DFT results

1. 4-atom tantalum nucleus on the graphene surface, no reaction with the surface: DFT-PBEsol (remark: the same calculation in r2SCAN+rVV10 missed its lab check) energy of the heaped or upright form less the flat-lying form -0.94 eV
2. gas-phase dissociative electron attachment e⁻ + V(iPr)Cl3 → V(iPr)Cl2⁻ (rearranged) + Cl: ωB97M-V//ωB97X-D3(BJ) (remark: not checked against measurements) thermochemical reaction threshold ΔE(0 K) 1.20 eV